Calculated properties

With PBEsol, we obtain for K<sub>2</sub>H<sub>2</sub>TeS in Cm a calculated electronic band gap of 0.62 eV.